Computed values

α-Ga$_{2}$O$_{3}$ (R$\bar{3}$c), substitutional Mg on the Ga site, direction-averaged, q = -1, n$_{def}$ = 1e20 cm⁻³, carrier-phonon scattering not included by r²SCAN + T-matrix and Boltzmann transport (remark: this method missed its lab check on dopants that give free carriers; the defect's scattering is probably a little low) => lattice thermal conductivity at 300 K (free paths limited by boundaries to 20 nm) 5.74 W/(m K), lattice thermal conductivity at 300 K (free paths limited by boundaries to 100 nm) 8.94 W/(m K), lattice thermal conductivity at 300 K (free paths limited by boundaries to 1000 nm) 13.3 W/(m K)
NiAl (Pm$\bar{3}$m), vacancy-mediated W diffusion, occupying the Al lattice site, associated with a missing Al atom by PBEsol on r²SCAN geometries (remark: the same calculation in r2SCAN missed its lab check) => activation energy of diffusion at a fixed vacancy concentration 2.32 eV
Zr-substituted wurtzite GaN (cation-site fraction 6.25%) with compensating cation vacancies (cation-site fraction 2.08%), no applied stress, one SQS realization with cell contents Ga$_{44}$Zr$_{3}$N$_{48}$ by r²SCAN+rVV10 (remark: not checked against measurements) => longitudinal sound speed along c at open circuit 7.71 km/s
Ru(0001)-p(2×2)-O (θ = 1/4, hcp sites), C atom (bonded to H, 2 C and Hf; one of 10 alike) of intact adsorbed HfCp2Me2, coverage = 0.99/nm2 by r²SCAN ΔSCF on r²SCAN+rVV10 geometries (remark: not checked against measurements; at best metastable, as a reacted form is lower; the hole is probably overscreened in this small cell) => core-level C 1s binding-energy shift (relative to C bonded to H, 2 C and Hf in gaseous HfCp2Me2, after adding the adsorbate-free surface's work function) 0.34 eV, final-state (screening) part of the C 1s shift (relative to C bonded to H, 2 C and Hf in gaseous HfCp2Me2, after adding the adsorbate-free surface's work function) -1.32 eV
the (11-21)[1-100] symmetric tilt grain boundary in hcp Ti by LAK + Landauer transport (remark: the same calculation in r2SCAN missed its lab check; a lower structure may exist) => specific resistance 2.55 fΩ m², mean electron reflection probability 60.3 %, Landauer conductance per area 0.2359 ×10¹⁵ S/m²
cleavage of chain-like *C6 into *CCCC and *C2 on the Al-terminated (100) facet of RuAl, chain-C6: a chain of bare carbon atoms by harmonic transition-state theory on rev-vdW-DF2 (remark: this method missed its lab check on barriers) => log10 of the forward rate constant in s⁻¹ (200 °C) -0.9, log10 of the forward rate constant in s⁻¹ (300 °C) 1.4, log10 of the forward rate constant in s⁻¹ (400 °C) 3.0, log10 of the backward rate constant in s⁻¹ (300 °C, per site at unit coverages) 3.4
non-crystalline Al$_{2}$O$_{3}$ with 7.2 surface OH groups per square nanometer, reaction Mo(CO)6 → Mo(CO)5* + CO at a full inhibitor layer of trichloro(propyl)silane (bound by Si(nPr)Cl3 + H* → SiC3H7Cl2* + HCl; 2.7 per nm²), less one molecule per cell,, supercell area 1.11 nm², p$_{gas}$ = 10 Pa by transition-state theory on optB88-vdW//r²SCAN+rVV10 (remark: not checked against measurements; an unconfirmed saddle; one patch of a glass that a learned potential made; the separated products may be too high; the slab has a lower form; with estimated vibrations) => log10 of the net rate per site in s⁻¹, ignoring competing reactions (150 °C) -7.6, log10 of the net rate per site in s⁻¹, ignoring competing reactions (250 °C) -6.3, log10 of the net rate per site in s⁻¹, ignoring competing reactions (350 °C) -5.4
bare monoclinic HfO2(-111), surface O atom (bonded to 2 Hf, and to B of the adsorbate; level with the adsorbate-free surface's top heavy atom) beside intact adsorbed BCl3, coverage 0.76 per nm² by r²SCAN on r²SCAN+rVV10 geometries => Bader charge of O (ground state) -1.49 e, Bader charge of O (with the core hole, counting its charge) -0.89 e
thermal ALD of CuAl2 on Al-terminated θ-CuAl2(001) from Cu(P(CH3)3)Cp, then AlH(CH3)2, doses: 10 Pa for 2 s then 100 Pa for 10 s, with 5 s purges by a mean-field microkinetic model on RPBE//rev-vdW-DF2 (worse than guessing on published processes) (remark: this model missed its lab check; the precursor already loosens a ligand as it lands; the model has no sink for the precursor's carbon, so any that stays limits growth; saturation is unsure, as dense layers rebuild the surface; the cycles deposit an excess of the co-reactant's metal, with solid C favoured; the co-reactant alone keeps depositing its own metal) => net Al growth per cycle (300 °C) 1100 atoms/nm², net Cu growth per cycle (300 °C) 0.00 atoms/nm²
the reaction cyclo[C(CH2CH3)CH2CH2CHCH]* → EtCpH* + H* on Ir(211), EtCpH: 1-ethylcyclopentadiene by harmonic transition-state theory on RPBE//rev-vdW-DF2 => log10 of the forward rate constant in s⁻¹ (200 °C) 10.0, log10 of the forward rate constant in s⁻¹ (300 °C) 10.5, log10 of the forward rate constant in s⁻¹ (400 °C) 10.8, log10 of the backward rate constant in s⁻¹ (300 °C, per site at unit coverages) 4.3
Cu segregant at the Ti-terminated Ru(0001)/TiN(111) coincidence interface, one impurity atom per 1.01 nm², near-coincidence match of 16:13 surface cells, in-plane rotation 13.9°, misfit accommodated by straining TiN 0.3% and 0.3% by DFT (r2SCAN) (remark: not checked against measurements; an idealized interface, with no sites tried inside the TiN; the conductor would break within itself first) => free-surface segregation energy from a substitutional site in bulk Ru (negative if bound) (solute on the Ru fracture surface) -0.83 eV
anatase TiO$_{2}$:Y,Cl (1 Y replacing Ti, 1 Cl replacing O, 16-formula-unit cell), lowest arrangement found, stress-free, space group Pm, the ideal anatase cell's axes a ≤ b, single domain at 0 K and fixed strain by DFT (LDA) (remark: the same calculation in r2SCAN+rVV10 missed its lab check; a very soft mode makes the permittivity uncertain along one axis; the cell is polar, so this may be a frozen ferroelectric's response; its symmetry isn't settled; one mode may be slightly unstable) => lower bound on the mean static permittivity 47, static permittivity along a 45.4, lower bound on the static permittivity along b 69, static permittivity along c 26.6
c-Si, substitutional B impurity next to Cu at an interstitial site, charge 0, C3v symmetry, atom: the defect's B, with 4 Si and 1 Cu as neighbours by DFT (r2SCAN) (remark: further local modes may be missing) => on-site force constant (stiffest axis, with all other atoms held) 17.9 eV/Å², on-site force constant (middle axis, with all other atoms held) 8.30 eV/Å², on-site force constant (softest axis, with all other atoms held) 8.23 eV/Å²
a-InGaZnO$_{4}$ at a low density of 4.75 g/cm³, O atom (bonded to 1 In, 1 Ga and 1 Zn; 3.75 Å from the defect) at an O vacancy holding one H (charge +1; as H on metal; the missing O was bonded to 1 In and 3 Zn; nearest metals Zn at 1.9 Å, In at 1.9 Å, Zn at 2.0 Å, Zn at 3.1 Å and Zn at 3.2 Å) by DFT (r2SCAN) (remark: not checked against measurements; a learned potential made the glass; without the cell's charged background, about 0.2 eV higher per unit of positive charge; with the core hole its sign may differ) => initial-state O 1s binding-energy shift (relative to its element's mean in the defect-free film) 0.27 eV, initial-state O 1s binding-energy shift (relative to the same atom without the defect) -0.20 eV
SiC adspecies on the Si termination of C54 TiSi$_{2}$(111) by RPBE//rev-vdW-DF2 (remark: the same calculation in rev-vdW-DF2 missed its lab check) => formation energy (against CH4(g), SiH4(g) and H2(g)) 1.62 eV
gas-phase reaction ZnHPh → Zn + C6H6 by PBE0-D3(BJ) (remark: not checked against measurements) => reaction enthalpy at 298 K -33.6 kJ/mol, reaction entropy at 298 K and 1 bar 92 J/(mol K)
W (110), bare, HfI4 adsorbed on a full inhibitor layer of bis(dimethylamino)dimethylsilane (bound by SiMe2(NMe2)2 → SiC4H12N* + C2H6N*; 1.3 per nm²), less one molecule per cell,, supercell area 1.48 nm², p$_{gas}$ = 10 Pa by transition-state theory on optB88-vdW//r²SCAN+rVV10 (remark: not checked against measurements; with estimated vibrations) => log10 of the equilibrium fractional coverage by the intact molecule, ignoring reactions (250 °C) 0.0
Si-Si bond scission by OH⁻(aq) at the SiH$_{2}$-SiH$_{2}$ unit of cyclo-SiH$_{2}$(SiH$_{2}$)$_{5}$ (a molecular model of a-Si), 1 M etchant, 3 more waters treated explicitly, associative channel by LC-ωPBE-D3(BJ)/SMD//B3LYP-D4 (remark: this method missed its lab check) => Gibbs energy barrier at 25 °C (largest rise from the reactants or any minimum reached first) 67.7 kJ/mol, log10 of the Eyring rate per bond in s⁻¹ (25 °C, 1 mol/L of etchant) 0.9
Wulff shape of brookite (Pbca) TiO2, long axis a, with water at a chemical potential of -1.0 eV from a free molecule's energy at 0 K, built from the faces (001), (010), (100), (111), (210) by r²SCAN+rVV10 (remark: not checked against measurements) => area share of the (210) faces 24 %, area share of the (111) faces 33 %, area share of the (001) faces 20 %, area share of the (010) faces 7 %, area share of the (100) faces 16 %
the aqueous cleavage of the Ge-O bond of GeH2(GeH3)-OH (a cluster model of germanium) by HCl, 3 further explicit waters, etchant at 1 mol/L, its parts already together, associative path by ωB97M-V/SMD//B3LYP-D4 (remark: this method missed its lab check; no saddle was found, so a constrained structure stands in for it; in ωB97M-V/SMD it lies below a neighboring minimum, so is no barrier from that side) => Gibbs energy of the second transition state relative to the separated reactants (Ge-O breaks, 25 °C) -8.0 kJ/mol
the gas-phase dissociative electron attachment e⁻ + Zn(CH2Ph)Cl → Zn(CH2Ph) + Cl⁻ by PBE0-D3(BJ)//ωB97X-D3(BJ) (remark: not checked against measurements) => thermochemical threshold energy at 0 K 0.95 eV
a-In–Ga–Zn–O with cation ratio In:Ga:Zn = 2:1:3, O atom (bonded to 3 In and 1 Ga; 3.94 Å from the defect) at an O vacancy holding one H (charge -1; as H on metal; the missing O was bonded to 2 In and 1 Zn; nearest metals Zn at 1.8 Å, In at 2.1 Å, In at 2.3 Å, In at 3.3 Å and In at 3.4 Å) by LAK on r²SCAN geometries (remark: such values missed their lab check; a learned potential made the glass; metals trap two of the electrons, and in HSE06 such forms are almost never as stable as charge +1; includes a lasting rearrangement of the glass) => quadrupole coupling C_Q of ¹⁷O 2.51 MHz
wurtzite ZnO (P63mc), Sb on Zn's site, charge +2, spin 1/2, about C3v symmetry, nucleus: Zn with 4 O at 1.93 to 2.08 Å, 3.35 Å from the atom with the most spin, mean of 6 alike by DD-PBE0 on HSE06 geometries (remark: this charge is never the stable one) => quadrupole coupling eQVzz/h of ⁶⁷Zn 22.2 MHz, net spin on the atom (in its Voronoi cell) 0.005 electrons
non-crystalline SiO$_{2}$ with 4.1 surface OH groups per square nanometer, reaction [C4H11O2Si]* + Mo(CO)6 → [C4H11O2Si]Mo(CO)5* + CO at a full inhibitor layer of butyltrihydroxysilane (bound by Si(nBu)(OH)3 + H* → SiC4H11O2* + H2O; 2.8 per nm²), 1.45 nm² supercell by optB88-vdW//r²SCAN+rVV10 (remark: not checked against measurements; an unconfirmed saddle; one patch of a glass that a learned potential made; the slab has a lower form) => transition-state energy (relative to the separated reactants) 0.44 eV, activation barrier (from the adsorbed state) 1.36 eV